## monoclinic Ge1 N2 O1 Si1 (space group No. 8), B substitutional on Si (B_Si), on 1 of 6 sublattice sites
PBE results
net spin moment of the cell: 1 μB
largest spin moment on one atom: 0.217 μB

## trigonal Ge1 Se1 Sn2 Te2 (space group No. 156), neutral O interstitial (O_i), supercell of 24 atoms
r2SCAN results
calculated widest gap near the Fermi level: 0.320 eV
calculated gap between filled and empty levels: 0.040 eV

## cubic In4 Mn1 Ni8 Re3 (space group No. 221)
PBE results
volume: 14.1 Å³ per atom

## 2H-SnS2
PBE+D3(BJ) results
volume: 22.4 Å³ per atom

## Br1 O1 Sb1, sheet
PBE0@PBE results
ionization energy: 7.68 eV

## Bi1 Ge1 Sb1 Te4, neutral Te vacancy (V_Te) (next to 3 Bi and 3 Ge) in a sheet, 28-atom supercell, referenced to the pure elements
PET-OMat-S (machine-learned potential) results
formation energy: 1.89 eV

## hexagonal Mo1 S4 Ta1 (space group No. 187), Bi substitutional on Ta (Bi_Ta), on 1 of 4 sublattice sites
PBE+D3(BJ) results
remark: doubtful
density of states within about 0.4 eV of the Fermi level: 0.212 states/eV per atom

## rutile TiO2 (0 0 1) surface, 4.4 Å thick film
r2SCAN results
electron affinity: 3.87 eV
lab value: TiO2 (rutile, P42/mnm): electron affinity = 4 eV (single crystal, vacuum-reduced n-type, derived using Au work function 4.9 eV, Au Schottky barrier height)

## Li2RhGa (space group F-43m), Ir substituting for Rh, 1 in 8
PBEsol results
remark: doubtful
substitution energy: 0.32 eV

## monoclinic As1 Ga1 In2 Sb2 (space group No. 6), neutral In-on-As antisite defect (In_As) (next to 2 Ga and 2 In), 24-atom supercell, referenced to the pure elements
PET-OMat-S+D3(BJ) (machine-learned potential) results
formation energy: 1.39 eV

## tetragonal Au3 Cu1 (space group No. 123), Co substitutional on Cu (Co_Cu), on 1 of 8 sublattice sites
LDA results
density of states within about 0.4 eV of the Fermi level: 0.380 states/eV per atom
spin polarisation near the Fermi level: -26.17 %
net spin moment of the cell: 1.494 μB
largest spin moment on one atom: 1.512 μB

## trigonal La1 Sc1 Te3 (space group No. 156), sheet, 2-layer slab
HSE06 results
remark: doubtful
electron affinity: 3.83 eV